* α-cristobalite SiO2(101) with 4.9 single silanols per nm², reaction O-MoCl4* + H2O → O-MoCl3(OH)* + HCl (co-reactant's ligand exchange; following O-H* + MoCl5 → O-MoCl4* + HCl; the grafted Mo is bonded to one O of the surface), 1.63 nm² cell: HSE06-D3(BJ)//r²SCAN+rVV10 with a CCSD(T) cluster correction (remark: r2SCAN+rVV10 missed its lab check on barriers; a lower path may exist) activation energy from the adsorbed state 1.12 eV, apparent barrier referenced to separated reactants 0.10 eV, barrier for the back reaction of the adsorbed products 0.38 eV, overall reaction barrier, maximum energy rise from any state to a subsequent state, including product desorption 1.16 eV